Compound & Case & Functional & Remark & Result \\
\hline
the reaction Mo((CH3)3CN)2(N(CH3)2)2(g) + 12 HCOOH(g) → Mo(s) + 24 CO(g) + 27 H2(g) + 2 N2(g) & - & rev-vdW-DF2 & this method missed its lab check, putting depositions too far uphill & reaction energy (electronic) 35.28 eV; Gibbs reaction energy at 200 °C, all gases at 1 bar each 2.57 eV; Gibbs reaction energy at 300 °C, all gases at 1 bar each -2.83 eV; Gibbs reaction energy at 400 °C, all gases at 1 bar each -8.27 eV \\
gaseous PdF3 & name: palladium trifluoride & ωB97X-D3(BJ) & - & shortest Pd–F bond length (central atom to ligand) 1.831 Å; longest centre–ligand distance r$_{max}$(Pd–F) 1.858 Å; smallest F–Pd–F bond angle 95 °; θ$_{max}$(F–Pd–F) 166 ° \\
Ge(111):Cl & reaction SiH4(g) + Cl* → H* + SiH3Cl(g) (exchange with a surface group; the two bonds swap partners) at a surface Ge atom, slab model with a 1.25 nm² lateral cell & r2SCAN+rVV10 & - & d(H–Ge) at the TS (bond formed) 1.74 Å; d(Si–Cl) at the TS (bond formed) 2.36 Å; R(H-Si) in the transition-state geometry, bond broken 1.79 Å; R(Ge-Cl) in the transition-state geometry, bond broken 2.48 Å; lower bound on the imaginary vibrational wavenumber of the transition state 420 1/cm \\
dissociative attachment process e + C$_2$F$_5$CN → F⁻ + CF$_3$CFCN in the gas phase & parent molecule: pentafluoropropionitrile & CCSD(T)//ωB97X-D3(BJ) & not checked against measurements & E$_{th}$ (thermochemical, 0 K) 1.24 eV \\